[Zr(C2H4NO2)2(OH)2(H2O)](aq), capped octahedral, singlet, ligand bound by 2 amine N and 2 carboxyl O; ligand, in any protonation state: glycinate / B3LYP-D4/C-PCM with no outer waters / shortest distance from Zr to a coordinated carboxyl O atom: 2.157 Å / largest distance from Zr to a coordinated carboxyl O atom: 2.195 Å / distance from the Zr center to the coordinated amine nitrogen: 2.393 Å / minimum Zr–OH bond distance: 2.017 Å / maximum Zr–OH bond distance: 2.023 Å / d(Zr–OH2): 2.365 Å